Formula & Symmetry & Case & Functional & Remark & Surface energy [J/m²] \\
\hline
CaNiZnP2 (100) surface & I-4m2 & slab thickness = 3.9 Å & PET-OMat-S (machine-learned potential) & - & 0.65 \\
AuGaAl (110) surface & P4mm & slab thickness = 10.8 Å & MACE-MPA-0 (machine-learned potential) & - & 0.58 \\
TaNbP2 (010) surface & Imm2 & slab thickness = 6.7 Å & DFT (PBE) & - & 2.62 \\
WTiO4 (010) surface & Cmmm & slab thickness = 10.4 Å & PET-MAD-S 1.6 (machine-learned potential) & - & 1.02 \\
AgAs2 (001) surface & Pnnm & slab thickness = 11.3 Å & DFT (PBEsol) & doubtful: it includes the strain energy of another functional's geometry & 0.77 \\
PdNi2 & P-3m1 & (11-20) surface, 3.9 Å film & DFT (PBEsol) & - & 2.23 \\
MnCoP (010) surface & Pnma & slab thickness = 3.4 Å & DFT (r2SCAN) & doubtful: it includes the strain energy of another functional's geometry & 2.12 \\
Li3Ga2 (0001) surface & R-3m & slab thickness = 13.8 Å & WC & doubtful: it includes the strain energy of another functional's geometry & 1.93 \\
zinc-blende boron monophosphide (110) surface & - & slab thickness = 11.3 Å & DFT (LDA) & doubtful: it includes the strain energy of another functional's geometry & 2.34 \\
WMo5 & C2/m & (100) surface, 11.5 Å film & SevenNet-0 (machine-learned potential) & - & 2.84 \\
Au3In & Pmmn & (100) surface, 9.4 Å film & PET-OMAD-S (machine-learned potential) & - & 0.81 \\
In2GaAl2As5 (11-20) surface & R3m & slab thickness = 4.1 Å & vdW-DF-cx & doubtful: it includes the strain energy of another functional's geometry & 0.64 \\
MgZnO2 (11-20) surface & R-3m & slab thickness = 9.0 Å & SevenNet-l3i5+D3(BJ) (machine-learned potential) & - & 2.12 \\
ZrSiO4 & I41/amd & (110) surface, 4.7 Å film & DFT (PBE) & doubtful: it includes the strain energy of another functional's geometry & 1.09 \\
fluorite cadmium(II) fluoride (110) surface & - & slab thickness = 7.7 Å & PET-OMAD-S (machine-learned potential) & - & 0.59 \\
In2AlAs3 & I-4m2 & (100) surface, 6.3 Å film & DFT (PBEsol) & - & 0.67 \\
RuCoNiAl6 & P3m1 & (11-20) surface, 6.0 Å film & DFT (PBEsol) & - & 1.64 \\
α-cadmium(II) sulfate (100) surface & - & slab thickness = 6.5 Å & SevenNet-l3i5 (machine-learned potential) & - & 0.31 \\
LiZn3 & P63/mmc & (0001) surface, 8.6 Å film & MACE-MPA-0 (machine-learned potential) & - & 0.72 \\
GeO2 & C2221 & (110) surface, 13.2 Å film & DFT (PBEsol) & - & 1.27 \\
TiSnS4 & Imma & (110) surface, 12.5 Å film & DFT (PBEsol) & - & 0.33 \\
PbGe (110) surface & F-43m & slab thickness = 11.4 Å & DFT (PBE) & - & 0.50 \\
ScMo2Ga4 (101) surface & I4/mmm & slab thickness = 8.2 Å & DFT (PBEsol) & - & 1.59 \\
Pt2GeSi & P21/m & (010) surface, 7.3 Å film & PET-OMat-S (machine-learned potential) & - & 1.15 \\
vacancy-ordered double perovskite cesium hexaiodostannate(IV) & - & (111)-oriented surface, slab thickness = 13.9 Å & PET-MAD-S 1.6 (machine-learned potential) & - & 0.07 \\
TiNbSi4 (010) surface & Amm2 & slab thickness = 7.0 Å & DFT (PBE) & doubtful: it includes the strain energy of another functional's geometry & 1.84 \\
AgCuAl3 (11-20) surface & P3m1 & slab thickness = 8.4 Å & DFT (PBEsol) & - & 0.96 \\
NiPt & P-6m2 & (11-20) surface, 9.4 Å film & AM05 & doubtful: it includes the strain energy of another functional's geometry & 2.53 \\
Al5P2As3 (100) surface & I-4m2 & slab thickness = 7.9 Å & PET-MAD-S 1.6 (machine-learned potential) & - & 0.89 \\
Pb3SeTe2 (001) surface & Immm & slab thickness = 13.4 Å & DFT (PBEsol) & - & 0.37 \\
HfNi2Si2 (100) surface & I4/mmm & slab thickness = 3.7 Å & DFT (r2SCAN) & - & 2.23 \\
InGaN2 & R-3m & (11-20) surface, 6.3 Å film & MACE-MPA-0+D3(BJ) (machine-learned potential) & - & 1.69 \\